According to RPBE on r²SCAN+rVV10 geometries, a shorted capacitor of wurtzite GaN (0001) between Co(0001) electrodes (8 cation planes thick, hcp Co strained to fit the film, abrupt single-domain model) (remark: the same calculation in HSE06 missed its lab check; an electrode reconstructed; in GaN, electron barriers came out too high and hole barriers too low) has an electron injection barrier at the electrode from which the polarization points away of 0.60 eV, an electron Schottky barrier height with polarization pointing toward the interface of 1.07 eV, a hole SBH at the interface on the tail side of the polarization vector of 1.40 eV and a hole barrier height for polarization directed toward the interface of 0.93 eV.
At the RPBE on r²SCAN+rVV10 geometries level, a shorted capacitor of wurtzite Al0.67Sc0.33N (0001) on Ti-ended TiN(111) and under Al(111) (8 cation planes thick, ordered alloy with zigzag chains of the rarer cation, rock-salt TiN and fcc Al strained to fit the film, abrupt single-domain model, polarized away from the top interface) (remark: the same calculation in HSE06 missed its lab check; the bottom electrode is strained by up to 5.6%; an electrode reconstructed) shows an electron injection barrier at the electrode from which the polarization points away of 1.01 eV, an electron Schottky barrier height with polarization pointing toward the interface of 1.65 eV, a hole SBH at the interface on the tail side of the polarization vector of 2.10 eV and a hole barrier height for polarization directed toward the interface of 1.46 eV.